Calculated properties

| Formula | Symmetry | Case | Method | Remark | Result |
|---|---|---|---|---|---|
| a-In–Ga–Zn–O with cation ratio In:Ga:Zn = 1:4:1 | - | O atom (bonded to 1 In, 1 Ga and 1 Zn; 2.55 Å from the defect) at an O vacancy (charge 0; the missing O was bonded to 1 In, 1 Ga and 1 Zn; nearest metals Ga at 1.5 Å, In at 1.8 Å, Zn at 2.5 Å, Ga at 3.3 Å and Ga at 3.5 Å) | r2SCAN | not checked against measurements; a learned potential made the glass; with the core hole its sign may differ | initial-state contribution to the O 1s binding energy shift from the average over O atoms in the defect-free film -0.33 eV; initial-state O 1s core-level shift (CLS) from the same atom's binding energy in the pristine structure 0.10 eV |
| polar orthorhombic (Pca21) HfO2 with Al on 6.25% of the cation sites and Mo on 3.12% of the cation sites | - | stress-free, one quasi-random Hf29Al2MoO64 cell, uniform polarization reversal through the tetragonal structure | r2SCAN+rVV10 | this method missed its lab check; the tetragonal structure is distorted; real films switch at far lower fields | theoretical intrinsic coercivity from the steepest slope of the polarization-reversal path, forward 16.7 MV/cm; backward intrinsic coercive field (maximum-slope estimate from the switching path) 11.4 MV/cm |
| Ru35Ti65 as a non-crystalline solid | - | melt-quenched, atoms at rest | LDA + Kubo-Greenwood on PBEsol geometries | the same calculation in r2SCAN missed its lab check on glasses; one sample is partly crystalline; a learned potential made the glass | residual resistivity ρ0 139 μΩ-cm |
| ZnF2(101) | - | reaction Zn* + 2 F* + Al(CH3)3(g) → Zn vacancy + ZnF(CH3)(g) + AlF(CH3)2(g) at a top Zn atom (originally bonded to 5 F), 1.32 nm² cell | RPBE//r2SCAN+rVV10 | r2SCAN+rVV10 missed its lab check on which materials etch | energy of the overall reaction per atom removed 0.57 eV |
| Ir(111), with a quarter layer of O in fcc hollows (2×2) | - | O atom (in C4CrO4; bonded to C; one of 3 alike) of reacted Cr(CO)6 (split into C4CrO4 (on Ir), CO2 (with O from the slab, with no bond to the surface) and CO (on Ir)), coverage 0.98 per nm² | r2SCAN+rVV10 | other products may be lower | internuclear distance of the oxygen-carbon bond 1.15 angstrom; vertical distance above the highest heavy atom of the adsorbate-free surface 2.6 angstrom |
| zinc-blende SiC | - | (Al_Si–P_Si) defect complex, 3C polytype, charge 0, Cs symmetry, atom: the defect's P, with 4 C as neighbours | r2SCAN | - | largest principal self-force constant with all other atoms frozen 32.8 eV/Å²; on-site force constant along the intermediate principal axis (all other atoms fixed) 29.6 eV/Å²; lowest eigenvalue of the single-atom Hessian (all other atoms frozen) 29.3 eV/Å² |
| bare C54-TiSi2(001) | - | O atom (in C6O5W; bonded to C; O-C 1.15 Å; one of 2 alike) of reacted W(CO)6 (split into C6O5W (on Si and Ti) and O (on Si and Ti)), coverage 0.64 per nm² | r2SCAN+rVV10 | the thin slab distorts; the surface is metastable, as it has a lower form; other products may be lower | vertical distance above the highest heavy atom of the adsorbate-free surface 6.0 angstrom |
| InAlP2 | P-4m2 | Cu_i, in the growth that favours it most, with chemical potentials relative to the elements of 0 eV for Cu | r2SCAN with HSE06 band edges + a hydrogenic model with r2SCAN's band mass | a lower state may be missing; not checked against measurements | E_form at the VBM (q = 0) 2.21 eV |